The (111) surface of Nb in Im-3m (6.7 Å film) was studied in DFT-PBE, where its γ_surf equals 2.4 J m⁻². Experiment gives Nb (Im-3m) a mean surface energy of 2.1 J/m² (high temperature, near melting point).
Within DFT (LDA), GaAlNP(11-20) surface in P3m1, no. 156 (5.3 Å thick film) (remark: doubtful: it includes the strain energy of another functional's geometry) is found to have a γ_surf of 0.8 J m⁻².
SrZn2AsSb(11-20) surface in P3m1, no. 156 (4.3 Å thick film) was studied in DFT-PBE (remark: doubtful: it includes the strain energy of another functional's geometry), where its γ_surf equals 0.5 J m⁻².
Within DFT (LDA), the (11-20) surface of In2Ga2AlP5 in R3m (4.0 Å film) (remark: doubtful: it includes the strain energy of another functional's geometry) is found to have a γ_surf of 0.8 J m⁻².